Simulation summary

ZnF2 (110), ligand transfer F* + AlCl(CH3)2 → CH3* + AlFCl(CH3), which hands CH3 to a top Zn atom (originally bonded to 5 F; already with 1 CH3 in place of as many F), 1.65 nm² cell by ωB97M-V//r2SCAN+rVV10 (remark: not checked against measurements; other bonds change too; the ligand ends on another atom) -> reaction energy ΔE = E(separated products) − E(separated reactants) 0.04 eV, energy to desorb the gaseous product 1.27 eV
conversion of the ring species cyclo[C(CH3)CCCHCH(O)]* to cyclo[C(CH2)CCCHCH(O)]* with release of H* onto Ir(100) by optB88-vdW//rev-vdW-DF2 (remark: not checked against measurements) -> ΔE_rxn (species adsorbed separately) 0.02 eV
H-terminated Si(111) (one H per surface Si atom), etch step (*Si)Ge(OH)3 + H(g) → *Si• + GeH(OH)3(g) (H• breaking the last Ge-Si back bond, from the Ge side), 1.15 nm² cell by HSE06-D3(BJ)//r2SCAN+rVV10 (remark: not checked against measurements) -> reaction energy ΔE_r (free reactants → free products) -0.52 eV, ΔE_rxn from isolated reactants to adsorbed products (before desorption) -0.92 eV, E_des of the gaseous product 0.40 eV
the reaction Rh(CH3C(O)CHC(CH2)O)(CO)2* → Rh(CO)2* + CH3C(O)CHC(CH2)O* on Rh(100) by RPBE//rev-vdW-DF2 (remark: this method puts whole depositions too far uphill) -> ΔE_rxn (species adsorbed separately) -0.19 eV
AlBrCl* → AlCl* + Br* on D0₂₃-ZrAl3(110), Al-terminated by RPBE//rev-vdW-DF2 (remark: this method puts whole depositions too far uphill) -> ΔE_rxn (species adsorbed separately) -0.02 eV
the reaction CoO(Me-amd)* → CoO* + Me-amd* on Co(0001), Me-amd: N,N'-dimethylacetamidinate by RPBE//rev-vdW-DF2 (remark: this method puts whole depositions too far uphill) -> ΔE_rxn (species adsorbed separately) 0.32 eV
the reaction NiI2* → NiI* + I* on Al-terminated Ni2Al3(10-11) by rev-vdW-DF2 (remark: this method puts whole depositions too far uphill) -> ΔE_rxn (species adsorbed separately) -0.06 eV
Si30C10O55H30 supercell representing OSG (SiCOH) with 1 terminal methyl per 3 Si, reaction Si-O + HBr → Si-Br + H-O of one molecule with one Si-O bond, at one 1.63 Å bond picked as typical, with the attacked Si bonded to 3 O and 1 C, and the leaving O to 2 Si at an angle of 144° to the bond by PBE0-D3(BJ) on r2SCAN+rVV10 geometries (remark: the same calculation in r2SCAN+rVV10 missed its lab check on reaction energies; the glass is a bond-switching model; the attacked bond doesn't fully break) -> reaction energy ΔE referenced to the isolated molecule and the bare glass, negative if favorable 1.07 eV
reaction Ti(N(CH3)2)2Cl2* + SiCl3* → Ti(N(CH3)2)2Cl* + SiCl4* on Si-terminated C49-TiSi2(021) (axes a < c < b) by rev-vdW-DF2 (remark: this method puts whole depositions too far uphill) -> ΔE_rxn (species adsorbed separately) 0.81 eV
otherwise clean GaAs(001)-c(4×4)α, reaction CH3* + H* → CH4(g) (recombinative desorption) at the two atoms of one dimer (Ga-CH3 and As-H), the dimer is the middle one of its block, 1.28 nm² cell by rev-vdW-DF2//r2SCAN+rVV10 (remark: not checked against measurements; the surface rearranged as it relaxed) -> reaction energy including product desorption -0.39 eV, E_rxn, adsorbed final state, no desorption -0.52 eV, desorption energy of the volatile product 0.12 eV
the reaction Cu(dmap)* → Cu(CH3N(CH2)CH2CH(CH3)O)* + H* on Al/Cu-terminated θ-CuAl2(101), dmap: 1-dimethylamino-2-propoxide by r2SCAN+rVV10//rev-vdW-DF2 (remark: this method puts whole depositions too far uphill; the surface itself rearranges) -> ΔE_rxn (species adsorbed separately) 0.27 eV
reaction Al(CH3CH(CH2)CH3)2(acac)* → Al(CH3CH(CH2)CH3)2* + acac* on Al-terminated NiAl(100), acac: acetylacetonate by RPBE//rev-vdW-DF2 (remark: this method puts whole depositions too far uphill) -> ΔE_rxn (species adsorbed separately) 0.07 eV
the reaction Si2H6* → 2 SiH3* on Si-terminated Mo3Si(110) precovered with 7.4 Br per nm², 1.35 nm² cell by RPBE//rev-vdW-DF2 (remark: not checked against measurements; the layer rearranges into a higher form than its reference, and a lower one may exist; an adsorbed state may be short-lived) -> ΔE_rxn (species adsorbed separately) 2.08 eV
the reaction SiF2I2* → SiF2I* + I* on Co/Si-terminated CoSi2(110) by r2SCAN+rVV10//rev-vdW-DF2 (remark: not checked against measurements) -> ΔE_rxn (species adsorbed separately) -1.77 eV
reaction Hf(NH2)CpCl3* → Hf(NH2)CpCl2* + Cl* on Hf/N-terminated HfN(100) by r2SCAN+rVV10//rev-vdW-DF2 (remark: this method puts whole depositions too far uphill) -> ΔE_rxn (species adsorbed separately) -0.72 eV
breakup of surface-bound HCOOH into adsorbed HCO and OH fragments on the (321) face of molybdenum already carrying 3.6 N(CH3)2 per square nanometer, 1.11 nm² cell by optB88-vdW//rev-vdW-DF2 (remark: not checked against measurements) -> ΔE_rxn (species adsorbed separately) -1.64 eV
La2Hf2O7 (amorphous), reaction Hf-O + HF → Hf-F + H-O of one molecule with one Hf-O bond, at one 2.27 Å bond picked for a low transition state, with the attacked Hf bonded to 6 O, and the leaving O to 2 Hf and 2 La at angles of 90°, 97° and 171° to the bond by r2SCAN+rVV10 (remark: this method missed its lab check on reaction energies; a learned potential made the glass; other bonds change too; the search is unsure in glasses with a metal; the molecule falls apart with no barrier; the attacked bond doesn't fully break) -> reaction energy ΔE referenced to the isolated molecule and the bare glass, negative if favorable -1.66 eV
hydroxylated monoclinic ZrO2(-111), with 4.5 bridging OH per nm², reaction O-H* + TaCl5 → O-TaCl4* + HCl (first ligand exchange), 1.33 nm² cell by ωB97M-V//r2SCAN+rVV10 (remark: not checked against measurements) -> net reaction energy including product desorption, from separated reactants to separated products -2.70 eV, reaction energy at the most stable site found, from separated reactants to separated products -2.92 eV
the reaction SiH2I2* → SiH2I* + I* on Si-terminated MnP-type RhSi(011) (axes b < a < c) precovered with 4.4 PF3 per nm², 1.58 nm² cell by r2SCAN+rVV10//rev-vdW-DF2 (remark: not checked against measurements) -> ΔE_rxn (species adsorbed separately) -0.62 eV
the reaction SiF2I* → SiF2* + I* on Mo/Si-terminated tetragonal MoSi2(110) by RPBE//rev-vdW-DF2 (remark: not checked against measurements) -> ΔE_rxn (species adsorbed separately) 0.10 eV
reaction ScCp2Cl* → ScCp2* + Cl* on Sc/Si-terminated ScSi(010) (axes c < a < b) by optB88-vdW//rev-vdW-DF2 (remark: this method puts whole depositions too far uphill) -> ΔE_rxn (species adsorbed separately) -0.07 eV
dimerized Ge(100)-(2×1) with one terminal Ge-F bond per dimer atom, etch step (*Ge)2GeF2 + H(g) → (*Ge)GeHF2 + *Ge• (H• breaking the Ge-Ge back bond; once the site has reacted with 1 F2), 1.28 nm² cell by r2SCAN+rVV10 (remark: not checked against measurements) -> E(product) − E(separated reactants) -1.37 eV, E(product) − E(separated reactants) at the best site found -1.44 eV
reaction Zr(CH3)2Cp2* → Zr(CH2)(CH3)Cp2* + H* on Si-terminated ZrSi2(021) (axes c < a < b) by rev-vdW-DF2 (remark: this method puts whole depositions too far uphill) -> ΔE_rxn (species adsorbed separately) -0.90 eV
otherwise hydrogen-covered (000-1) face of 4H-SiC, reaction F* + H* → HF(g) (recombinative desorption) at two neighbouring top atoms (C-F and C-H), 0.98 nm² cell by rev-vdW-DF2//r2SCAN+rVV10 (remark: not checked against measurements) -> energy of the separated products relative to the initial state 2.93 eV, reaction energy to the bound products, pre-desorption 2.48 eV, energy of desorption of the volatile reaction product 0.45 eV
HCOOH* dissociation to HCOO* and H* on the Ru(10-15) surface at a Cp precoverage of 1.8 nm⁻², 1.69 nm² cell by RPBE//rev-vdW-DF2 (remark: not checked against measurements) -> ΔE_rxn (species adsorbed separately) -1.42 eV
La2Si2O7 (amorphous), reaction Si-O + H2 → Si-H + H-O of one molecule with one Si-O bond, at one 1.61 Å bond picked as typical, with the attacked Si bonded to 4 O, and the leaving O to 1 Si and 2 La at angles of 100° and 143° to the bond by PBE0-D3(BJ) on r2SCAN+rVV10 geometries (remark: the same calculation in r2SCAN+rVV10 missed its lab check on reaction energies; a learned potential made the glass; other bonds change too; the search is unsure in glasses with a metal; the attacked bond doesn't fully break) -> reaction energy ΔE referenced to the isolated molecule and the bare glass, negative if favorable 1.05 eV
borophosphosilicate glass (Si28B6P4O75, B:P:Si = 3:2:14), reaction B-O + CH3OH → B-OCH3 + H-O of one molecule with one B-O bond, at one 1.35 Å bond picked as typical, with the attacked B bonded to 3 O, and the leaving O to 1 B and 1 Si at an angle of 149° to the bond by r2SCAN on r2SCAN+rVV10 geometries (remark: the same calculation in r2SCAN+rVV10 missed its lab check on reaction energies; the glass is a bond-switching model; the attacked bond doesn't fully break; the energy may include a settling of the glass) -> reaction energy ΔE referenced to the isolated molecule and the bare glass, negative if favorable 0.37 eV
otherwise clean AlN(10-10), reaction OH* + H* → O* + H2(g) (elimination from an adsorbed fragment; the group's H leaves with the other site's H, and its O atom bonds to that site) at two bonded surface atoms (Al-OH and N-H), 1.23 nm² cell by HSE06-D3(BJ)//r2SCAN+rVV10 (remark: not checked against measurements) -> energy of the separated products relative to the initial state 4.70 eV, reaction energy to the bound products, pre-desorption 4.38 eV, energy of desorption of the volatile reaction product 0.32 eV
Cl/Si0.5Ge0.5(100)-(2×1) at a coverage of one Cl on each dimer atom, etch step (*Ge)2GeCl2 → the surface without it + GeCl2(g) (GeCl2 leaving; once the site has reacted with 1 HCl), at the Ge that starts bonded to Cl at 2.17, Cl at 2.18, Ge at 2.45 and Ge at 2.46 Å, whose 2.45 Å bond breaks, whose 2.46 Å bond breaks, 1.22 nm² cell by HSE06-D3(BJ)//r2SCAN+rVV10 with a ωB97M-V cluster correction (remark: not checked against measurements; includes the strain of a crowded layer; one random arrangement of the alloy) -> E(adsorbed products) − E(reactants), before desorption 1.50 eV
reaction Cu(iPr-amd)* → Cu(CH3CH(CH3)NC(CH2)NCH(CH3)CH3)* + H* on Al/Cu-terminated η2-CuAl(001) (axes b < c < a), iPr-amd: N,N'-diisopropylacetamidinate by RPBE//rev-vdW-DF2 (remark: this method puts whole depositions too far uphill) -> ΔE_rxn (species adsorbed separately) 0.40 eV
amorphous organosilicate dielectric (SiCOH) containing one -CH3 group per silicon atom (simulated as Si22C22O33H66), reaction Si-CH3 + HBr → Si-Br + CH4 of one molecule with one Si-CH3 bond, at one 1.84 Å bond picked as typical, with the attacked Si bonded to 3 O and 1 C, and the leaving C to 3 H and 1 Si at angles of 109°, 112° and 112° to the bond by rev-vdW-DF2 on r2SCAN+rVV10 geometries (remark: the same calculation in r2SCAN+rVV10 missed its lab check on reaction energies; the glass is a bond-switching model) -> energy of reaction (referenced to the free gas and pristine glass, with the byproduct desorbed to the gas phase, negative when favorable) -0.94 eV
otherwise clean AlAs(110) surface, reaction AsH2* → AsH* + H* (decomposition of an adsorbed fragment; the group's H moves to a surface As atom that is three or more bonds from its site) at two bonded surface atoms (Al-AsH2 and As-H), 1.36 nm² cell by r2SCAN+rVV10 (remark: not checked against measurements) -> energy of the products relative to the reactants 0.94 eV